Computed values

## Ag₃Au₂Y₃ [P6̄2m]
PET-OMat-S (machine-learned potential) results
bulk modulus K: 73 GPa

## RhMnHf₂ [P4/mmm]
PET-OMat-S (machine-learned potential) results
bulk modulus K: 173 GPa

## Au2GeSb [Pmmn]
PET-MAD-S 1.6 (machine-learned potential) results
bulk modulus K: 85 GPa

## Mg₂TeCl₂ [C2/m]
rev-vdW-DF2 results
bulk modulus K: 27 GPa

## HgCdZnS₃ [Cc]
DFT (PBEsol) results
bulk modulus K: 66 GPa

## AuTa₈ [I4/mmm]
PET-OMAD-S (machine-learned potential) results
bulk modulus K: 190 GPa

## SnFrTe₃ [P1̄]
PET-MAD-S 1.6 (machine-learned potential) results
bulk modulus K: 12 GPa

## In₈Ag₄La [C2/m]
PET-MAD-S 1.6 (machine-learned potential) results
bulk modulus K: 64 GPa

## AlCuPtPd [Fmmm]
r2SCAN meta-GGA results
bulk modulus K: 195 GPa

## HfNb2Ga2 [P4/mbm]
DFT (PBEsol) results
bulk modulus K: 164 GPa

## Cu₅NiPt₄ [C2/m]
SevenNet-l3i5 (machine-learned potential) results
bulk modulus K: 173 GPa

## Ti₃Te [Pm3̄n]
r2SCAN meta-GGA results
bulk modulus K: 125 GPa